First-principles data

| crystal | symmetry | system | functional | remark | result |
|---|---|---|---|---|---|
| Ga-Zn-O in the amorphous phase (Ga:Zn at. ratio 1:2) | - | Zn atom (bonded to 4 O; 3.21 Å from the defect) at an O vacancy holding two H (charge 0; as two H on metals; the missing O was bonded to 1 Ga and 3 Zn; nearest metals Zn at 2.0 Å, Ga at 2.2 Å, Zn at 2.3 Å, Zn at 2.3 Å and Ga at 3.3 Å) | LAK on r2SCAN geometries | such values missed their lab check; a learned potential made the glass; the sign means little, as η is near 1 | ⁶⁷Zn NMR quadrupolar coupling parameter C_Q 32.1 MHz |
| a single Pt adatom on Au(111) under 3% of biaxial compression | - | - | r2SCAN+rVV10 | this method missed its lab check on metal adatoms | adsorption energy referenced to the isolated gas-phase atom (negative if bound) -4.012 eV |
| aniline adsorbed on bare InAs(110) | - | coverage 0.64 per nm², intact | HSE06-D3//r2SCAN+rVV10 | the same calculation in r2SCAN+rVV10 missed its lab check | E_ads (negative for stable adsorption) -1.36 eV |
| ZrO₂ in the tetragonal P42/nmc phase with 6.25% magnesium and 12.5% tantalum substitution on the cation sublattice | - | fully relaxed Zr₂₆Ta₄Mg₂O₆₄ supercell, one special quasi-random structure | HSE06 on r2SCAN+rVV10 geometries | the same calculation in r2SCAN+rVV10 missed its lab check | energy relative to the polar o-phase (Pca2_1) 26.6 meV per formula unit |
| reaction Ni(cyclo[CCHCHCHCH])(Cp)* → Ni(Cp)* + cyclo[CCHCHCHCH]* on Ni/Si-terminated NiSi(010) (axes b < a < c) | - | - | harmonic transition-state theory on r2SCAN+rVV10//rev-vdW-DF2 | the same calculation in rev-vdW-DF2 missed its lab check on barriers; an adsorbate's ring lies on the surface, and has nearly left its metal; the surface itself rearranges; the barrier may be far too high, as the path may not begin at the reactant's lowest pose | log10 k_f(200 °C) in s⁻¹ 8.5; log10 k_f(300 °C) in s⁻¹ 9.4; log10 k_f(400 °C) in s⁻¹ 10.0 |
| rocksalt magnesium oxide | - | complex formed by B at the Mg position and F at the O position, q = +2, point group Cs | RPBE at r2SCAN's lattice | - | interatomic distance d_B–O from the defect B, averaged over 3 adjacent O atoms 1.415 Å; interatomic distance d_F–Mg from the defect F, averaged over 3 adjacent Mg atoms 2.121 Å |
| reactant complex of the gas-phase protolysis Al(CH3CH(CH3)O)(CH3)2 + CH3OH → Al(CH3CH(CH3)O)(CH3O)(CH3) + CH4 | - | in the singlet electronic state | ωB97M-V//ωB97X-D3(BJ) | not checked against measurements | ΔH_298 with respect to the isolated reactants -83.6 kJ/mol |
| free-standing (100) slab of nonpolar orthorhombic (Pbcn) Hf₀.₅Zr₀.₅O₂ with 6 cation layers | - | 1 HF adsorbed on each side of the slab per 30 Å² cell, Hf and Zr on alternating planes, indexed to a 4.9 × 5.7 × 5.2 Å bulk cell | r2SCAN+rVV10 | not checked against measurements | mean cation–OH bond distance for 2-fold coordinated OH at the surface 2.12 Å; average Bader charge of surface OH bonded to 2 cations -0.65 e |
| palladium silicide | #189 | Ca at the Si position, energetically preferred site among the inequivalent ones | r2SCAN meta-GGA | not checked against measurements | dissolution energy of Ca with elemental bulk Ca and Si as reference states 0.77 eV |
| otherwise hydrogen-terminated Si(111) surface | - | loss peak (mostly the Ge-H stretch of GeH bonded to three Si) in the infrared difference spectrum (after less before, reacting groups only, field normal to the surface, 20 cm-1 line width) of the step Cl* + H* → HCl(g) (at two neighbouring top atoms (Ge-Cl and Ge-H)), 1.2 nm² per periodic cell | r2SCAN+rVV10 | the product may have lower forms | harmonic normal-mode frequency 2078 cm⁻¹ |
| amorphous In-Ga-Zn oxide (In:Ga:Zn = 3:2:1) | - | O atom (bonded to 2 In, 1 Ga and 1 Zn at 1.91 to 2.37 Å), defect-free, quenched sample 7 | LAK on r2SCAN geometries | such values missed their lab check; a learned potential made the glass | ¹⁷O quadrupole coupling C_Q (eQV_zz/h) -2.98 MHz |
| Al₂SbAs | #115 | Cu at the Al position, ordered phase of the alloy | HSE06 hybrid DFT | spin-orbit coupling matters here, and is left out; less sure for a partly filled d or f shell; this method missed its lab check | acceptor ionization energy (0/1−) 0.37 eV; charge-state transition level (0/1−) under the CBM 0.97 eV; charge-state transition level (1−/2−) referenced to the VBM 0.97 eV; charge-state transition level (1−/2−) under the CBM 0.37 eV |
| ligand redistribution BBr₃(g) + Al(CH₃)₂Cl(g) → BBr₂Cl(g) + Al(CH₃)₂Br(g) | - | - | PW6B95-D3(BJ)//ωB97X-D3(BJ) | not checked against measurements | ΔH_TS (298 K, singlet, step 2 of 2, vs. separated reactants) -30.5 kJ/mol |
| TiSi | Pnma | interstitial Ni | r2SCAN meta-GGA | - | net Bader charge of nickel -1.02 e; Ni site moment, m(Ni) 0 Bohr magnetons; trace of the relaxation volume tensor 13.5 Å^3; nearest Ni–Ti separation 2.26 Å; nearest Ni–Si separation 2.30 Å |
| (OH + H)/AlN(101̄0) (one Al-OH bond per top Al, one N-H bond per top N) | - | surface Al atom (bonded to 3 N, and to 2 F of the adsorbate; 1.6 Å below the adsorbate-free surface's top heavy atom) beside reacted WF6 (turned into F6OW (with O from the slab, on Al)), surface coverage 1.08 nm⁻² | r2SCAN+rVV10 | the surface is metastable, as it has a lower form; other products may be lower | shortest Al–N bond length 1.89 Å; longest Al-N bond distance 1.95 Å; min. Al-F bond length (F in adsorbate) 1.79 Å; largest Al(surface)–F(adsorbate) bond distance 1.98 Å |
| a-InGaZnO (In:Ga:Zn = 1:4:1) | - | hydroxyl's O at interstitial H (charge +1) | r2SCAN with a full core hole | such values missed their lab check; a learned potential made the glass; some sites include a lasting rearrangement of the glass | 1-sigma spread of the intensity-weighted mean energy of the O K-edge absorption over 32 sites 0.30 eV; 7-site mean of the normalised first moment M_1/M_0 of the O K-edge XAS for absorbers bonded to 2 Ga (528–548 eV integration window, 1 eV broadening, calibrated against the measured ZnO peak) 539.61 eV; centre of gravity of the oxygen K-edge absorption spectrum in the range 528–548 eV (broadened by 1 eV, calibrated to the experimental ZnO peak), mean for the 6 sites with 1 Ga and 1 Zn nearest neighbours 539.60 eV; centre of gravity of the oxygen K-edge absorption spectrum in the range 528–548 eV (broadened by 1 eV, calibrated to the experimental ZnO peak), mean for the 6 sites with 1 In and 1 Ga nearest neighbours 539.44 eV; centre of gravity of the oxygen K-edge absorption spectrum in the range 528–548 eV (broadened by 1 eV, calibrated to the experimental ZnO peak), mean for the 3 sites with 1 In and 2 Ga nearest neighbours 539.65 eV; normalized first moment of the O K-edge absorption spectrum over 528–548 eV (1 eV broadening, calibrated to the measured ZnO peak, 4-site average for O bound to 1 In, 1 Ga and 1 Zn) 539.52 eV |